formula	space group	system	lab value	method	remark	result
FeZn₃	R3̄m	-	-	r2SCAN	-	lowest Drude plasma frequency in any crystal direction 2.18 eV; maximum directional plasma frequency ωp,max 2.79 eV; a-axis plasma energy ħω_p 2.79 eV; plasma frequency for light polarized along b 2.79 eV; c-axis plasma energy ħω_p 2.18 eV; r.m.s. velocity on the Fermi surface 3.34 10⁵ m/s
BiSn₃Te₂	P3̄m1	-	-	r²SCAN+rVV10	-	ρ_calc 6.92 g/cm3; energy above the convex hull of competing phases 106 meV atom⁻¹; E_coh 3.08 eV/atom; DOS at the Fermi level 0.27 per eV per atom
Mg2GeTe4	Pnma	-	-	r2SCAN	-	volume 30.7 Å³/atom
Ca2CrNbO6	P21/c	-	-	r²SCAN+U, at 300 K with vibrations	-	atomic volume at 300 K with phonon contributions (r2SCAN+U) 11.61 Å³/atom
Nd₃MoCr₂B₁₂	C2/m	-	-	r2SCAN	4f moments left out	largest site-resolved magnetic moment 1.86 μB; net magnetization 0.00 T; magnitude of the spin polarisation P at the Fermi energy 0.00 %; energy change from FM to the most stable non-FM ordering -222 meV per magnetic atom
NaReO4	I41/a	-	density 5.24 g/cm³	r²SCANh	-	theoretical smallest direct gap 4.98 eV; ρ_calc 5.50 g/cm3; energy above the convex hull of competing phases -194 meV atom⁻¹
SrCa(O2)2	C2/m	gap: HSE06, wavelength: 589, thickness: 500	-	r²SCAN with independent particles and HSE06's gap	-	spread of the absorption onset energy E_onset between polarisations 0.23 eV; absorption coefficient at 589 nm 0.00 per μm; theoretical maximum solar cell efficiency for a film 500 nm thick 0.0 %; high-frequency dielectric constant ε∞ in the independent-particle approximation 3.11; Abbe no. 50.7
BaSrGaNbO₆	F4̄3m	-	-	PBE0	-	theoretical smallest direct gap 5.70 eV; theoretical band gap in the presence of spin-orbit coupling 5.67 eV; ρ_calc 6.36 g/cm3; energy above the convex hull of competing phases 15 meV atom⁻¹
TlSbSe₂	R3̄m	-	TlSbSe2 (monoclinic, P21): band gap 0.82 eV (single crystal)	HSE06	-	theoretical smallest direct gap 0.08 eV
Cs2In2O3	P213	-	-	HSE06	-	theoretical VBM–CBM gap 3.65 eV
DyNiAl2	Cmcm	-	-	r²SCAN+rVV10	-	current spin polarization P (majority minus minority) 0.00 %; r.m.s. velocity on the Fermi surface 5.13 10⁵ m/s; lowest Drude plasma frequency in any crystal direction 3.12 eV; ρ0λ 17.2 10⁻¹⁶ Ω m²; ρλ figure of merit along the optimum axis 11.9 10⁻¹⁶ Ω m²; highest ρλ among the transport axes 25.5 10⁻¹⁶ Ω m²
MnB₄	Pnnm	-	-	r2SCAN	-	total magnetic moment per atom 0.00 μB/atom
ordered Ga₀.₅Al₀.₅Ge₀.₅Si₀.₅As	P6₃mc	-	-	r²SCAN+rVV10	-	volume 22.1 Å³/atom
LiAlMo2N4	P-3m1	-	-	r2SCAN	-	total magnetic moment per atom 0.00 μB/atom
Mg4NiO5	P-3m1	-	-	r²SCAN+U	-	ρ_calc 4.22 g/cm3; energy above the convex hull of competing phases 11 meV atom⁻¹
LiCaN	Pna21	temperature: 300	-	Boltzmann equation in PET-MAD, on a structure that the potential relaxed and DFT didn't	-	wave-like tunneling fraction of κL at 300 K from the Boltzmann transport equation with a machine learning potential 27.29 %; fraction of the scattering of heat-carrying phonons arising from four-phonon (4ph) processes at 300 K in a Boltzmann transport calculation with a machine learning interatomic potential (MLIP) 8.7 %; phonon mean free path at which the normalized cumulative κL reaches 0.5 (BTE with an MLFF, T = 300 K) 14.7 nm; a-axis lattice thermal conductivity at 300 K (BTE, machine-learned potential) 1.71 W/(m K); κ_lat along the b axis at 300 K from the phonon Boltzmann equation with a machine-learned potential 2.86 W/(m K); MLIP-based BTE lattice thermal conductivity along c at 300 K 2.50 W/(m K)
kotulskite (PdTe)	-	-	superconducting temperature 3.85 K (B8_1)	anisotropic Eliashberg theory in PBEsol	-	anisotropic Eliashberg Tc 3.2 K
Cs₇Pb₇O₉(BO₃)	R3	-	-	r2SCAN	-	volume 26.7 Å³/atom
SrPd₂Al₂	I4/mmm	-	-	r2SCAN	-	volume 20.6 Å³/atom
NaCuAl₂Te₄	C2	-	-	r2SCAN	-	electronic contribution to the dielectric constant from r2SCAN 6.91
Dy₆H₈S₅	R3̄m	-	-	r²SCAN+rVV10	4f levels left out	theoretical Kane parameter Ep for the transition across the lowest direct bandgap 0.00 eV
Cu₂SiTe₃(011) surface	Pnnm	-	-	r2SCAN	-	surface formation energy 0.25 J/m2
SO₂Cl₂(311) surface	Fdd2	-	-	r²SCAN+rVV10	-	surface formation energy 0.13 J/m2
ZrWRe₂N₆	Ama2	-	-	r2SCAN	without scattering by electrons	BTE-calculated LTC along the a axis at 300 K using r2SCAN 19.16 W/(m K); lattice thermal conductivity along the b axis at 300 K (BTE, r2SCAN) 73.71 W/(m K); lattice contribution to the c-axis thermal conductivity at 300 K from Boltzmann transport theory at the r2SCAN level 78.20 W/(m K); mean κ_lat at 300 K with no phonon–isotope scattering (r2SCAN phonon BTE) 61.95 W/(m K); max. principal κL (300 K, BTE, r2SCAN) 78.20 W/(m K)